Simulation summary

Calculations on Ca2Ir2RuAu [C2/m] with vdW-DF-cx yield a density of states N(E) averaged over approximately EF ± 0.4 eV of 0.863 states/eV per atom.
With r2SCAN meta-GGA, we obtain for the point defect Zn(In) in Hf2Nb2In [I4/mmm] (1 in every 5 substituted) a substitution energy E_sub of 0.25 eV.